DFT results

ZrV2NbN4 (P4/mmm) / GGA-PBEsol (remark: not the ground state) / vt (polycrystal): 4.659 km/s / Debye temperature (elastic): 716.6 K
ordered Ba0.5Ca0.5Se (P6_3/mmc) / r²SCAN / minimum optical phonon frequency ω_min at the Γ point (imaginary modes negative): 52.86 cm⁻¹ / isotropic average of the lattice thermal conductivity tensor at room temperature: 3.939 W/m-K / lattice thermal conductivity perpendicular to the c axis at room temperature: 3.919 W/m-K / c-axis component of the lattice thermal conductivity tensor at room temperature: 3.980 W/m-K / direction-averaged lattice contribution to the thermal conductivity at room temperature with every element isotopically pure: 4.054 W/m-K
LaAuZn3 (I4mm) / r²SCAN+SOC / near-Fermi-level density of states (DOS, window half-width ≈ 0.2 eV): 0.654 states/eV per atom
TaHf2AlB8 (P6/mmm) / GGA-PBEsol / near-Fermi-level density of states (DOS, window half-width ≈ 0.4 eV): 0.174 states/eV per atom / modulus of rigidity (Hill average): 173.8 GPa / E_Hill: 421.9 GPa / elastic stiffness coefficient c11: 598.4 GPa / elastic stiffness coefficient c12: 80.11 GPa / elastic stiffness coefficient c13: 112.0 GPa
CdMn2ZrO6 (R3) / OFR2 / magnetic moment per atom: 0.80 μB/atom
ZrNbRe2 (P4/mmm), +2.25% shear deformation between [100] and [001] / HSE (remark: without LO-TO splitting) / highest phonon wavenumber at q = 0 (without LO–TO splitting): 293 cm⁻¹
CuAl2Se4 (I-42m) / GGA-PBEsol / bulk modulus K: 42 GPa
Na3ZnF6 (C2/m) / r²SCAN / minimum optical phonon frequency ω_min at the Γ point (imaginary modes negative): 62.44 cm⁻¹
Zr2VGa3 (R-3m) / HSE / minimum optical phonon frequency ω_min at the Γ point (imaginary modes negative): 94.64 cm⁻¹
MgHfZrPd (P4mm) / GGA-PBEsol / (ρλ)_avg over directions: 13.59 10⁻¹⁶ Ω m² / basal-plane ρλ: 12.69 10⁻¹⁶ Ω m² / (ρλ)_c: 15.87 10⁻¹⁶ Ω m² / Poisson's ratio (Hill): 0.292 / longitudinal sound speed in the polycrystalline material: 4.245 km/s / vt (polycrystal): 2.301 km/s
PbSnSSe (R3m) / r²SCAN (remark: without LO-TO splitting) / highest phonon wavenumber at q = 0 (without LO–TO splitting): 228 cm⁻¹
In2Sb2S3Se3 (R3m), +1% biaxial strain in the (0001) plane / r²SCAN+D3(BJ) / out-of-plane strain normal to (0001): -1.025 %
ordered Sn0.375Si0.125Ge0.5 (Amm2), +1% (100) biaxial strain / r²SCAN / length of lattice vector a: 4.208 Å / cell parameter along the b axis: 8.549 Å / cell parameter along the c axis: 12.15 Å / density: 5.127 g/cc / average nearest-neighbor distance ⟨dNN⟩: 2.547 Å / shortest Si–neighbor distance in the first coordination shell: 2.522 Å
LiCaIrH6 (F-43m) / LDA / bulk modulus K: 54 GPa
CaTl2SiSe4 (I-42m) / GGA-PBEsol (remark: without LO-TO splitting) / highest phonon wavenumber at q = 0 (without LO–TO splitting): 389 cm⁻¹
Ba2ScNaO4 (P4/mmm) / GGA-PBEsol (remark: doubtful) / directionally averaged hole effective mass (harmonic mean): 0.809 m0
SnPb5S2Se4 (C2/m) / optB86b-vdW (remark: doubtful: it includes the strain energy of another functional's geometry) / E_form: -0.58 eV atom⁻¹
CdHg2ZnS3Se (Pm) / HSE / maximum phonon frequency at Γ (simulation cell): 301.9 cm⁻¹ / excess enthalpy over a mechanical mixture of Pm Cd3ZnS3Se and Pm Hg3ZnS3Se: -0.024 meV per atom
TiTa3 (P4/mmm) / GGA-PBEsol / near-Fermi-level density of states (DOS, window half-width ≈ 0.2 eV): 1.614 states/eV per atom / mean carrier speed at the Fermi energy: 4.063 10⁵ m/s
Ag2PdPt5 (Amm2) / r²SCAN / volume per atom: 15.7 A^3/atom
ZnAu2Al (P4/mmm), in the MgAu2Al lattice / r²SCAN / average nearest-neighbor distance ⟨dNN⟩: 2.780 Å / ⟨dNN⟩ (Zn site, 14-fold coordination): 2.998 Å
Hg2Zn2Se3Te (Cm), -1.2% (001) biaxial strain / PET-MAD-S 1.6 (machine-learned potential) / E_strain: 1.705 meV per atom / direction-averaged in-plane stress σip (positive for tension): -0.814 GPa
Cd4Zn3S6Se (R3m), -0.5% biaxial strain in the (0001) plane / HSE / length of lattice vector a: 4.014 Å / cell parameter along the c axis: 70.31 Å / density: 4.657 g/cc / average nearest-neighbor distance ⟨dNN⟩: 2.442 Å / shortest Se–neighbor distance in the first coordination shell: 2.456 Å / first-shell Se bond distance (max.): 2.586 Å
PbZnSSe (P3m1) / HSEsol / calculated Eg: 1.91 eV